Calculated properties

amorphous SiO2 surface with an OH density of 4.1 nm⁻², etch step (*O)2SiF2 + HF(g) → (*O)SiF3 + *OH (HF breaking the Si-O back bond), at a site where one Si atom starts bonded to F at 1.58, F at 1.58, O at 1.59, O at 1.61 Å, 1.45 nm² cell / transition-state theory on r²SCAN+rVV10 (remark: this method missed its lab check on barriers; one patch of a glass that a learned potential made; one site of one small amorphous model; the surface is metastable, as it has a lower form) / base-10 logarithm of the forward rate per unoccupied site in s⁻¹, from the gas at 1 Torr, 25 °C: -4.3 / base-10 logarithm of the forward rate per unoccupied site in s⁻¹, from the gas at 1 Torr, 250 °C: -1.4 / base-10 logarithm of the forward rate per unoccupied site in s⁻¹, from the gas at 1 Torr, 600 °C: 0.2 / base-10 logarithm of the forward rate constant in s⁻¹ at 25 °C, with the adsorbed state as the initial state: 0.1 / base-10 logarithm of the forward rate constant in s⁻¹ at 250 °C, with the adsorbed state as the initial state: 5.4 / base-10 logarithm of the forward rate constant in s⁻¹ at 600 °C, with the adsorbed state as the initial state: 8.2